According to r2SCAN, rhombohedral InMg2BiO6 (#146) has a density of 6.61 g/cm3, a decomposition energy (negative if stable) of -4 meV per atom and an E_coh of 4.51 eV atom⁻¹. At the r²SCAN+rVV10 with HSE06 band edges level, an indium(101) contact to sodium chloride (100) (remark: this method failed a lab check: a barrier's change between two metals on one substrate) shows an E_c − E_F at the interface of 2.55 eV and an E_F − E_v at the interface of 4.14 eV. According to r²SCAN+rVV10, zinc selenide (100) deposited on magnesium indium sulfide (100) has a work of separation of 1.64 J m-2, a shortest interatomic distance across the interface of 2.31 Å and an interfacial dipole shift of 0.440 eV. According to r²SCAN+rVV10, TiAl(101) on YAlO3(001) (orthorhombic perovskite structure) (remark: this method failed a lab check: a work of adhesion's change between two substrates) has a work of separation of 1.82 J m-2, a work of adhesion W_ad (at most 2γ_metal) of 1.82 J m-2 and a contact angle θ of 96.3 degrees. At the HSE06 with spin–orbit coupling level, the gallium arsenide/Zn0.375Mg0.625S0.5Se0.5 heterojunction on GaAs(110) (remark: this method failed a lab check: barrier for electrons) shows a conduction band offset E_c(Zn0.375Mg0.625S0.5Se0.5) − E_c(GaAs) of 0.305 eV. According to r²SCAN+rVV10 with HSE06 band edges, an aluminum antimonide (110)/magnesium germanide (110) junction has a valence band offset E_v(AlSb) − E_v(Mg2Ge) of -0.469 eV and a conduction band offset E_c(AlSb) − E_c(Mg2Ge) of 0.664 eV. At the r²SCAN+rVV10 level, calcium(110) deposited on InGaSb2(100) [zincblende (110)] (remark: this method failed a lab check: work of separation) shows a work of separation of 1.87 J m-2. According to r²SCAN+rVV10 with HSE06 band edges, a cubic zinc sulfide (110)/titanium trisulfide (10-1) junction has a valence band offset E_v(ZnS) − E_v(TiS3) of -0.926 eV and a conduction band offset E_c(ZnS) − E_c(TiS3) of 1.39 eV. At the r²SCAN+rVV10 level, Fm-3m NaCl(100) on Cmc21 Bi2GeO5(100) shows a work of separation of 0.758 J m-2, a shortest interatomic distance across the interface of 2.30 Å and an interfacial dipole shift of -0.811 eV. At the r²SCAN+rVV10 level, I4/mmm TiAl3(112) on Fm-3m CdO(100), fit 2 (remark: this method failed a lab check: work of separation) shows a work of separation of 2.61 J m-2. At the r2SCAN level, the interface between Sr3Au and a-ZrO2 (remark: a learned potential made the glass; this method failed a lab check: effective work function on HfO₂) shows a metal gate effective work function of 3.49 eV. At the r²SCAN+rVV10 level, magnesium oxide (100) deposited on indium monosulfide (010) shows a work of separation of 0.330 J m-2, a shortest interatomic distance across the interface of 2.86 Å and an interfacial dipole shift of -0.208 eV. At the r2SCAN level, monoclinic In3CdGeN5 (#4) shows a volume of 14.6 Å3/atom. At the r2SCAN level, tungsten on top of silicon(100) shows an interface energy per unit area of 1.58 J m-2. At the r²SCAN+rVV10 level, lithium chloride (100) deposited on Y3TaO7(010) shows a work of separation of 0.787 J m-2, a shortest interatomic distance across the interface of 1.79 Å and an interfacial dipole shift of 0.313 eV. At the r²SCAN+rVV10 with HSE06 band edges level, a sodium magnesium fluoride (101)/SrN2O6(100) junction shows a valence band offset E_v(NaMgF3) − E_v(SrN2O6) of -0.861 eV and a conduction band offset E_c(NaMgF3) − E_c(SrN2O6) of 2.97 eV.